{"formula": "MnPd4", "sg": "P-1", "case": "+1% uniaxial strain along [010]", "xc": "LDA", "N(E) within ~0.4 eV of EF [states/eV per atom]": 1.125, "largest atomic spin magnetic moment [Bohr magnetons]": 3.817}
{"formula": "Ag12Al5Ga", "sg": "P-62m", "xc": "GAM", "N(E) within ~0.4 eV of EF [states/eV per atom]": 0.288}
{"formula": "RuNi2Cu3", "sg": "Pm", "case": "+2% biaxial strain in the (010) plane", "xc": "r²SCAN", "volume per atom [Å3/atom]": 11.8}
{"formula": "BaZnSi", "sg": "No. 194", "case": "+2.4% biaxial strain in the (10-10) plane", "xc": "HSE", "N(E) within ~0.2 eV of EF [states/eV per atom]": 0.168}
{"formula": "Cu4Ni2SiGeO10", "sg": "Cm", "case": "+0.75% uniaxial strain along [001]", "xc": "PET-OMat-S (machine-learned potential)", "volume per atom [Å3/atom]": 11.9}
{"formula": "Mo₂WGe₂", "sg": "No. 127", "case": "on the lattice of Ti2WGe2", "xc": "HSEsol", "calculated energy gap [eV]": 0.00}
{"formula": "Sr₂AgO₂I", "sg": "No. 166", "xc": "SCAN", "volume per atom [Å3/atom]": 24.8}
{"formula": "AuS₂Cl", "sg": "No. 20", "xc": "r2SCAN+D3(BJ)", "remark": "doubtful: two programs disagree under rev-vdW-DF2", "effective mass of electrons [mₑ]": 0.84}
{"formula": "CdGa₄O₇", "sg": "No. 15", "xc": "mBJ", "calculated energy gap [eV]": 4.44}
{"formula": "Ta₂W₃Co₄", "sg": "No. 164", "xc": "PBEsol+DMFT", "largest long-lived d-shell local moment in the paramagnetic state [Bohr magnetons]": 0.862, "largest instantaneous d-shell moment m_inst [Bohr magnetons]": 1.617, "effective mass enhancement": 2.005}
{"formula": "FeIn₂", "sg": "No. 70", "xc": "r²SCAN", "remark": "not the ground state", "magnetic moment [μ_B/atom]": 0.76}
{"formula": "Ag₂CuAl₅", "sg": "No. 65", "case": "-0.75% biaxial strain in the (010) plane", "xc": "r²SCAN", "lattice constant a [angstrom]": 5.521, "cell length b [angstrom]": 15.92, "lattice parameter c [angstrom]": 2.814, "mass per unit volume [g/cm³]": 5.561, "mean nearest-neighbor separation [angstrom]": 2.731, "minimum first-shell distance around Al [angstrom]": 2.716}